At the rev-vdW-DF2 level, the reaction SiH₂Cl₂* → SiH₂Cl* + Cl* on Ni-terminated δ-Ni₂Si(100) (axes b < a < c) precovered with 2.9 CH₂CHCH₂ per nm² (1.05 nm² surface supercell) (remark: this method missed its lab check on clean surfaces' barriers; the layer rearranges into a higher form than its reference, and a lower one may exist) shows an activation barrier relative to the adsorbed reactant of 1.01 eV, an activation barrier for the back reaction starting from separately adsorbed products of 1.19 eV, a transition-state energy relative to the gas-phase reactant of -0.28 eV and a ΔE_TS relative to the clean surface (gas-phase reference for both) of 1.00 eV.